crystal	space group	system	functional	result	experiment
BeZnTe2	I-42d, tetragonal	-	HSEsol	electronic permittivity 7.22; lowest optical vibration at Γ 70 cm⁻¹; highest vibration at Γ, with the longitudinal shift 488 cm⁻¹	-
CuNa5Sb2	Pmma, orthorhombic	-	r2SCAN with independent particles and HSE06's gap, at long wavelengths	long-wave birefringence by independent particles 0.426; long-wave refractive index by independent particles 3.00	-
NiAs-type manganese monoselenide	-	-	r2SCAN, quasi-harmonic to first order	mean linear thermal expansion at 300 K by r2SCAN 16.4 10⁻⁶/K; mean linear thermal expansion from 300 to 1000 K by r2SCAN 16.8 10⁻⁶/K; mean Grüneisen parameter at 300 K by r2SCAN 1.68; thermal pressure coefficient at 300 K by r2SCAN 3.39 MPa/K	-
NH4Na2Tl3Be2InAlF14	P1, triclinic	-	HSE06	calculated band gap 4.63 eV	-
BaZrSe3	P63	-	r2SCAN	shear modulus 17 GPa; Young's modulus 40 GPa	-
MgNiMnF6	P-421m	-	r2SCAN+U	energy of formation -3.03 eV/atom	-
AuLaSrTe3	Pnma, orthorhombic	-	r2SCAN	volume 33.0 Å³/atom	-
LiAlTiSe4	P2/m	-	r2SCAN	net moment 0.00 μB/atom	-
Sn2Tl2S5	C2/c, monoclinic	-	r2SCAN+rVV10	density 5.73 g/cm³; energy above competing phases 10 meV/atom; cohesive energy 3.51 eV/atom	density 5.73 g/cm³ (monoclinic, calculated from lattice parameters, X-ray)
WSrSiN4	P6_3, hexagonal	temperature: 300	Boltzmann equation in PET-MAD, on a structure that the potential relaxed and DFT didn't	share of the heat-carrying phonons' scattering that is by four-phonon collisions at 300 K by the Boltzmann equation in a learned potential 12.6 %; free path beyond which half of the heat is carried at 300 K by the Boltzmann equation in a learned potential 3.1 nm; lattice thermal conductivity along c at 300 K by the Boltzmann equation in a learned potential 1.60 W/(m K)	-
dicalcium silicide	Fm-3m, cubic	temperature: 300	r2SCAN	lattice thermal conductivity along c at 300 K by the Boltzmann equation in r2SCAN 9.00 W/(m K)	-
Hg4Pt	Im-3m, cubic	-	r2SCAN	phonon-limited resistivity at 300 K along the best direction in r2SCAN 20.66 μΩ cm; ratio of the highest to the lowest resistivity by direction in r2SCAN 1.00; phonon-limited resistivity at 77 K by Ziman's formula 4.79 μΩ cm; rise of the phonon-limited resistivity with temperature at 300 K in r2SCAN 0.339 % per K; Drude lifetime of the electrons at 300 K in r2SCAN 21.5 fs; plasma energy in r2SCAN 3.32 eV	-
Ti2OTe2	I4/mmm, tetragonal	-	r2SCAN+D4	volume 22.7 Å³/atom	-
ZnGa2GeN4	Pmn21	-	DD-RSH-CAM with spin-orbit coupling	calculated excess of the least direct gap over the band gap by DD-RSH-CAM 0.00 eV	-
BaTiO4BF	P1, triclinic	-	DD-r2SCANH with spin-orbit coupling	calculated band gap 6.69 eV	-
ScZr	P-6m2	-	r2SCAN, from the Fermi surface	mean plasma frequency 3.32 eV	-